Simulation summary

Task: estimate the DFT-PBEsol result for rhombohedral RuPt2AgCu4 in R-3m, No. 166 ((11-20)-plane biaxial strain: +1%).
Answer: DOS within ~0.2 eV of E_F 0.745 states/eV per atom, spin polarization near the Fermi level -22.76 %, maximum atom-resolved spin moment 1.318 μB, energy relative to the unstrained structure 2.330 meV per atom and mean in-plane stress (negative in compression) 3.162 GPa

Task: estimate the DFT-PBEsol result for AlB4NP4 in R3m (at 20 GPa).
Answer: DOS within ~0.2 eV of E_F 0.257 states/eV per atom

Q: What does WC give for cubic LaAgO3 in Pm-3m, No. 221?
A: The DOS within ~0.2 eV of E_F is 0.173 states/eV per atom.

Q: What does DFT-PBEsol give for hexagonal BaCo3Ni2 in P6/mmm, No. 191 (using the BaRh3Ni2 cell parameters)?
A: The DOS within ~0.2 eV of E_F is 1.719 states/eV per atom, the spin polarization near the Fermi level is -85.74 % and the maximum atom-resolved spin moment is 1.711 μB.

Q: What does r²SCAN-L give for Pd4Ag2Au in Immm?
A: The DOS within ~0.2 eV of E_F is 0.825 states/eV per atom.

Task: estimate the BEEF-vdW result for La4AgAuSi4 in Cm.
Answer: DOS within ~0.2 eV of E_F 0.643 states/eV per atom

Q: What does DFT-r2SCAN give for orthorhombic Ti2ZnGa3 in Cmmm, No. 65?
A: The DOS within ~0.2 eV of E_F is 0.403 states/eV per atom.

Q: What does DFT-r2SCAN give for NiAs-type niobium monosulfide in P63/mmc, No. 194 (-1.5% [1-100] uniaxial strain)?
A: The DOS within ~0.2 eV of E_F is 0.653 states/eV per atom, the average Fermi velocity is 5.384 10⁵ m/s, the energy relative to the unstrained structure is 1.845 meV per atom and the uniaxial tensile stress (negative in compression) is -2.597 GPa.

Task: estimate the WC result for orthorhombic CaRhSe3 in Cmcm, No. 63.
Answer: DOS within ~0.2 eV of E_F 0.518 states/eV per atom

Q: What does DFT-r2SCAN give for Fe8Ag in I4/mmm (-3.6% biaxial strain in the (001) plane)?
A: The DOS within ~0.2 eV of E_F is 0.595 states/eV per atom, the spin polarization near the Fermi level is -57.14 % and the maximum atom-resolved spin moment is 2.735 μB.

Task: estimate the DFT-HSE06 result for Zr2MoGe6 in C222.
Answer: DOS within ~0.2 eV of E_F 0.215 states/eV per atom

Task: estimate the DFT-r2SCAN result for orthorhombic NiCuAl2 in Imm2, No. 44 (+3% biaxial (001) strain at constant perpendicular cell length).
Answer: DOS within ~0.2 eV of E_F 0.390 states/eV per atom, average Fermi velocity 6.658 10⁵ m/s, energy relative to the unstrained structure 22.88 meV per atom and mean in-plane stress (negative in compression) 9.083 GPa